diffusion of Ti along the Σ11 (113)[1-10] symmetric tilt GB in fcc Rh by PBEsol (remark: the same calculation in r2SCAN missed its lab check) => migration barrier of the pair of substitutional Ti and a vacancy on Rh sites (along [1-10]) 0.97 eV, migration barrier of the pair of substitutional Ti and a vacancy on Rh sites (along [33-2]) 1.96 eV